transition-state theory on RPBE with PBEsol's prefactor run on single Cu adatom at a type-A step edge (square microfacet) of Ti(0001) (remark: the same calculation in r2SCAN+rVV10 missed its lab check on barriers) finished: hopping rate per path along the step edge, at its foot, at 25 °C = 8.8e+07 s⁻¹, hopping rate per path along the step edge, at its foot, at 100 °C = 7.2e+08 s⁻¹, hopping rate per path along the step edge, at its foot, at 250 °C = 7.8e+09 s⁻¹, hopping rate per path along the step edge, at its foot, at 400 °C = 2.9e+10 s⁻¹
rev-vdW-DF2 run on Ir(MeCp)(chd) adsorbed on Ir(211) precovered with 7.7 CO per nm², 1.82 nm² cell, chd: 1,3-cyclohexadiene (remark: an adsorbate's ring lies on the surface, and has nearly left its metal) finished: adsorbate net charge from Bader charge analysis = 0.03 e, adsorbate-induced work function change = -0.82 eV, highest adsorbate normal-mode frequency (harmonic approximation) = 3137 cm-1
hybrid DFT (HSE06) run on HfO2 (hafnia) (Pca21, orthorhombic), C-on-O substitution, O site with 3 Hf ligands, mean bond length 2.10 Å, net spin moment 0 μB when the charge is 0 and 1 μB when it is -1, metastable geometry at charge -1 (remark: a lower electronic state was found; one vibration describes it poorly; such values missed their lab check) finished: mean number of phonons emitted (Huang–Rhys factor) on relaxing in charge state 0 from the charge -1 geometry = 25, effective vibrational quantum ħΩ at charge 0 along the generalized coordinate Q between charge states 0 and -1 = 48 meV, effective vibrational quantum ħΩ at charge -1 along the generalized coordinate Q between charge states 0 and -1 = 33 meV, emission linewidth at 0 K for hole capture by the -1 charge state = 0.39 eV
RPBE//rev-vdW-DF2 run on the reaction H2* + Br* → HBr* + H* on Mo(321) precovered with 7.2 Br per nm², 1.11 nm² cell (remark: not checked against measurements) finished: reaction energy for separately adsorbed reactants and products = 0.72 eV
rev-vdW-DF2 run on Sb in place of one Si atom 5.0 Å below the Si/Ti-terminated TiSi(210) surface, axes b < c < a finished: height h of Sb above the top atoms of the bare surface = -4.95 Å, off-center displacement of Sb = 0.13 Å, nearest Sb–Si separation = 2.60 Å, nearest Sb–Ti separation = 2.61 Å, atoms-in-molecules (AIM) charge of antimony = -0.99 e, maximum atomic displacement d_max in the host = 0.19 Å
DFT (PBEsol) run on Si(100)-(2×1), with one OH and one H on each dimer, and every OH on the same side of the row, band of the Si-O stretch of O bonded to Hf and Si (mixed with the symmetric Hf-O stretch of O bonded to Hf and Si; the higher in wavenumber of 2 such; one mode per cell) at the reacting site after the step O-H* + O-HfCl3* → (O)2HfCl2* + HCl (earlier: HfCl4 binds at O-H and loses Cl as HCl), 1.2 nm² cell (remark: the product may have lower forms) finished: ω_harm = 922 cm-1
harmonic transition-state theory on rev-vdW-DF2 run on reaction Ru(Me-amd)2(CO)2* + O* → Ru(Me-amd)2(CO)* + CO2* on Ru(10-15) precovered with 5.9 O per nm², 1.69 nm² cell, Me-amd: N,N'-dimethylacetamidinate (remark: this method missed its lab check on clean surfaces' barriers; the layer rearranges into a higher form than its reference, and a lower one may exist; the search may have missed a lower arrangement of the layer; the barrier may be too low, as DFT didn't follow the whole path; DFT didn't follow the whole path; may be too fast, as any rise to the separated fragments isn't counted) finished: log10(kf/s⁻¹) at 200 °C, per site at unit coverages = -4.9, log10(kf/s⁻¹) at 300 °C, per site at unit coverages = -1.9, log10(kf/s⁻¹) at 400 °C, per site at unit coverages = 0.3
ωB97M-V without VV10//ωB97X-D3(BJ) run on gaseous Hf(OMe)4(PMe3), name: tetramethoxo(trimethylphosphine)hafnium finished: dipole moment = 2.51 D
r²SCAN-D4//ωB97X-D3(BJ) run on gas-phase ion-pair formation e⁻ + Zr(NHMe)(NMe2)3 → Zr(NHMe)(NMe2)2⁺ + NMe2⁻ + e⁻ (remark: not checked against measurements) finished: thermodynamic energy threshold E_thr at 0 K = 8.30 eV
r²SCAN+rVV10 run on CHF3 adsorbed on fluorinated bixbyite In2O3(111), with 3.4 bridging F per nm², coverage 0.56 per nm², intact finished: shortest bond from adsorbate F to surface In = 2.60 Å, largest change in C–F bond distance upon adsorption = 0.022 Å, largest change in C–H bond distance upon adsorption = -0.002 Å
DD-PBE0 on HSE06 geometries run on cubic diamond (carbon), pair made of Sn on a lattice site and the vacancy, charge 0, spin 1, about D3d symmetry, nucleus: C with 4 C at 1.54 to 1.55 Å, 2.41 Å from the atom with the most spin, mean of 6 alike finished: ¹³C Fermi contact term a = 6.21 MHz, dipolar ¹³C hyperfine coupling constant T (A∥ = a_iso + 2T) = 1.24 MHz, integrated spin magnetization in the atom's Voronoi volume = 0.017 electrons
DFT (r2SCAN) run on SiO2 (silicon dioxide) (P42/mnm, tetragonal), (001) face, rutile-type structure, 16.0 Å slab, with a stepped cut in a cell of 5.92 × 5.92 Å, for the outermost O atom (remark: may depend on the slab's thickness) finished: q_Bader = -1.57 e, d_min(O-Si) = 1.619 Å